Mg5AgAu2 (space group Pbam) by DFT-r2SCAN -> 4d-projected local density of states at the Fermi level per eV per silver atom 0.023, 5d-projected local density of states at the Fermi level per eV per gold atom 0.038